DFT results

1. clean tungsten (110) surface, MoO2Cl2 adsorbed on a full inhibitor layer of (dimethylamino)trimethylsilane (bound by SiMe3(NMe2) → SiC5H14N* + ½ H2; 2.0 per nm²), less one molecule per cell,, 1.48 nm² cell, gas at 10 Pa: transition-state theory on r2SCAN+rVV10 (remark: not checked against measurements; the adsorbed precursor has a lower state, perhaps behind a barrier; with estimated vibrations) base-10 logarithm of the equilibrium fractional coverage of the intact adsorbate at 400 °C, without reactions 0.0
2. bare Ru(0001), (2,4-dimethylpentadienyl)(ethylcyclopentadienyl)ruthenium adsorbed on a full inhibitor layer of acetic acid (bound by AcOH → C2H3O2* + ½ H2; 7.6 per nm²), 1.57 nm² cell, gas at 10 Pa: transition-state theory on rev-vdW-DF2//r2SCAN+rVV10 (remark: not checked against measurements; with estimated vibrations) base-10 logarithm of the equilibrium fractional coverage of the intact adsorbate at 250 °C, without reactions -11.9
3. TiN(111) with a full monolayer of O at the next-layer N lattice sites and 1/3 ML H bonded to O, bis(cyclopentadienyl)dihydridomolybdenum adsorbed, 0.93 nm² cell, gas at 10 Pa: transition-state theory on optB88-vdW//r2SCAN+rVV10 (remark: not checked against measurements) base-10 logarithm of the equilibrium fractional coverage of the intact adsorbate at 250 °C, without reactions -3.2
4. clean copper (111) surface, RuO4 adsorbed on a full inhibitor layer of butanethiol (bound by BuSH → C4H9S* + ½ H2; 6.1 per nm²), 1.48 nm² cell, gas at 10 Pa: transition-state theory on r2SCAN+rVV10 (remark: not checked against measurements; the adsorbed precursor is ionized, so this holds only at about one per cell; with estimated vibrations) base-10 logarithm of the equilibrium fractional coverage of the intact adsorbate at 250 °C, without reactions -3.6
5. clean cobalt (0001) surface, bis(ethylcyclopentadienyl)ruthenium adsorbed on a full inhibitor layer of aniline (bound by aniline → C6H6N* + ½ H2; 2.0 per nm²), less one molecule per cell,, 1.47 nm² cell, gas at 10 Pa: transition-state theory on optB88-vdW//r2SCAN+rVV10 (remark: not checked against measurements; with estimated vibrations) base-10 logarithm of the equilibrium fractional coverage of the intact adsorbate at 250 °C, without reactions -3.8
6. a-Si$_3$N$_4$ with an areal density of 4.3 per nm² for NH$_2$ and 4.3 per nm² for NH, (2,4-dimethylpentadienyl)(ethylcyclopentadienyl)ruthenium adsorbed on a full inhibitor layer of butanal (bound by butanal → C4H8O*; 0.9 per nm²), 1.16 nm² cell, gas at 10 Pa: transition-state theory on HSE06-D3(BJ)//r2SCAN+rVV10 (remark: not checked against measurements; crowded by its periodic images; one patch of a glass that a learned potential made; the slab has a lower form; with estimated vibrations) base-10 logarithm of the equilibrium fractional coverage of the intact adsorbate at 250 °C, without reactions -4.6
7. amorphous TiO2 with 4.1 OH per nm², (ethylcyclopentadienyl)(pyrrolyl)ruthenium adsorbed, 1.46 nm² cell, gas at 10 Pa: transition-state theory on rev-vdW-DF2//r2SCAN+rVV10 (remark: not checked against measurements; one patch of a glass that a learned potential made) base-10 logarithm of the equilibrium fractional coverage of the intact adsorbate at 250 °C, without reactions -1.2
8. amorphous SiO$_2$ surface with an OH density of 4.1 nm⁻², trimethoxy(propyl)silane adsorbed, 1.45 nm² cell, gas at 10 Pa: transition-state theory on HSE06-D3(BJ)//r2SCAN+rVV10 (remark: not checked against measurements; one patch of a glass that a learned potential made; the slab has a lower form) base-10 logarithm of the equilibrium fractional coverage of the intact adsorbate at 250 °C, without reactions -2.4
9. clean molybdenum (110) surface, MoCl5 adsorbed on a full inhibitor layer of acetylacetone (enol) (bound by Hacac → C5H7O2* + ½ H2; 3.3 per nm²), 1.54 nm² cell, gas at 10 Pa: transition-state theory on r2SCAN+rVV10 (remark: not checked against measurements; each molecule is taken to wait as the bound ion; the adsorbed precursor is ionized, so this holds only at about one per cell; with estimated vibrations) base-10 logarithm of the equilibrium fractional coverage of the intact adsorbate at 400 °C, without reactions -0.1
10. Si(100)-(2×1), with one H on each dimer atom, B2H6 adsorbed, 1.18 nm² cell, gas at 10 Pa: transition-state theory on HSE06-D3(BJ)//r2SCAN+rVV10 (remark: not checked against measurements) base-10 logarithm of the equilibrium fractional coverage of the intact adsorbate at 250 °C, without reactions -8.3
11. bare C54-TiSi2(001), MoOCl4 adsorbed, 1.57 nm² cell, gas at 10 Pa: transition-state theory on optB88-vdW//r2SCAN+rVV10 (remark: not checked against measurements; a lower, reacted state exists; the slab has a lower form) base-10 logarithm of the equilibrium fractional coverage of the intact adsorbate at 250 °C, without reactions 0.0
12. amorphous Ta$_2$O$_5$ surface with an OH density of 4.7 nm⁻², tricarbonyl(trimethylenemethane)ruthenium adsorbed on a full inhibitor layer of aniline (bound by aniline + OH* → C6H6N* + H2O; 3.9 per nm²), less one molecule per cell,, 1.27 nm² cell, gas at 10 Pa: transition-state theory on r2SCAN+rVV10 (remark: not checked against measurements; one patch of a glass that a learned potential made; the slab has a lower form; with estimated vibrations) base-10 logarithm of the equilibrium fractional coverage of the intact adsorbate at 250 °C, without reactions -8.4
13. amorphous Al$_2$O$_3$ surface with an OH density of 7.2 nm⁻², MoCl5 adsorbed on a full inhibitor layer of acetic acid (bound by AcOH + OH* → C2H3O2* + H2O; 5.4 per nm²), less one molecule per cell,, 1.11 nm² cell, gas at 10 Pa: transition-state theory on optB88-vdW//r2SCAN+rVV10 (remark: not checked against measurements; one patch of a glass that a learned potential made; the reference layer relaxed to a lower form; the slab has a lower form; with estimated vibrations) base-10 logarithm of the equilibrium fractional coverage of the intact adsorbate at 400 °C, without reactions -6.3
14. AlN(0001) with 75% of the surface Al atoms bearing NH$_2$ and 25% bearing NH$_3$, MoOCl4 adsorbed, 1.00 nm² cell, gas at 10 Pa: transition-state theory on optB88-vdW//r2SCAN+rVV10 (remark: not checked against measurements; an electron probably moves on adsorption; the adsorbed molecule is an ion; the polar slab has an unscreened field) base-10 logarithm of the equilibrium fractional coverage of the intact adsorbate at 250 °C, without reactions -4.0
15. amorphous HfO$_2$ surface with an OH density of 6.7 nm⁻², tetrakis(dimethylamido)hafnium adsorbed on a full inhibitor layer of pivalic acid (bound by tBuCOOH + OH* → C5H9O2* + H2O; 3.3 per nm²), less one molecule per cell,, 1.19 nm² cell, gas at 10 Pa: transition-state theory on rev-vdW-DF2//r2SCAN+rVV10 (remark: not checked against measurements; one patch of a glass that a learned potential made; with estimated vibrations) base-10 logarithm of the equilibrium fractional coverage of the intact adsorbate at 250 °C, without reactions -8.1
16. H-terminated 4H-SiC(0001) (one H per surface Si atom), MoO2Cl2 adsorbed, 0.98 nm² cell, gas at 10 Pa: transition-state theory on r2SCAN+rVV10 (remark: not checked against measurements; on the hexagonally stacked one of this polytype's two terraces) base-10 logarithm of the equilibrium fractional coverage of the intact adsorbate at 250 °C, without reactions -10.3
17. clean platinum (111) surface, HfCl4 adsorbed on a full inhibitor layer of acetylacetone (enol) (bound by Hacac → C5H7O2* + ½ H2; 2.4 per nm²), 1.67 nm² cell, gas at 10 Pa: transition-state theory on optB88-vdW//r2SCAN+rVV10 (remark: not checked against measurements; with estimated vibrations) base-10 logarithm of the equilibrium fractional coverage of the intact adsorbate at 250 °C, without reactions -4.1
18. hydroxylated m-ZrO$_2$($\bar{1}$11) with 4.5 × 10¹⁴ bridging OH/cm², tetrakis(dimethylamido)hafnium adsorbed on a full inhibitor layer of butanal (bound by butanal + H* → C4H9O*; 3.0 per nm²), 1.33 nm² cell, gas at 10 Pa: transition-state theory on rev-vdW-DF2//r2SCAN+rVV10 (remark: not checked against measurements; with estimated vibrations) base-10 logarithm of the equilibrium fractional coverage of the intact adsorbate at 250 °C, without reactions -9.7
19. amorphous WO$_3$ with 4.1 OH/nm² (model of the native oxide on W), HfI4 adsorbed, 1.46 nm² cell, gas at 10 Pa: transition-state theory on optB88-vdW//r2SCAN+rVV10 (remark: not checked against measurements; one patch of a glass that a learned potential made) base-10 logarithm of the equilibrium fractional coverage of the intact adsorbate at 250 °C, without reactions -1.9
20. amorphous InGaZnO$_4$ surface with an OH density of 6.9 nm⁻², tricarbonyl(trimethylenemethane)ruthenium adsorbed on a full inhibitor layer of butanethiol (bound by BuSH + OH* → C4H9S* + H2O; 5.2 per nm²), 1.16 nm² cell, gas at 10 Pa: transition-state theory on optB88-vdW//r2SCAN+rVV10 (remark: not checked against measurements; one patch of a glass that a learned potential made; the slab has a lower form; with estimated vibrations) base-10 logarithm of the equilibrium fractional coverage of the intact adsorbate at 250 °C, without reactions -7.3
21. Cu$_2$O(100) with bridging OH at an areal density of 5.6/nm², standing in for copper's native oxide, H2O adsorbed on a full inhibitor layer of butylphosphonic acid (bound by BuPO3H2 + OH* → PC4H10O3* + H2O; 5.6 per nm²), 1.43 nm² cell, gas at 10 Pa: transition-state theory on rev-vdW-DF2//r2SCAN+rVV10 (remark: r2SCAN+rVV10 missed its lab check on layers' densities and losses) base-10 logarithm of the equilibrium fractional coverage of the intact adsorbate at 250 °C, without reactions -8.7
22. NH$_2$/OH/NH-terminated amorphous Si$_2$N$_2$O (1.7, 3.4 and 3.4 groups/nm², respectively), bis(ethylcyclopentadienyl)ruthenium adsorbed, 1.18 nm² cell, gas at 10 Pa: transition-state theory on rev-vdW-DF2//r2SCAN+rVV10 (remark: not checked against measurements; one patch of a glass that a learned potential made; the slab has a lower form) base-10 logarithm of the equilibrium fractional coverage of the intact adsorbate at 250 °C, without reactions -6.4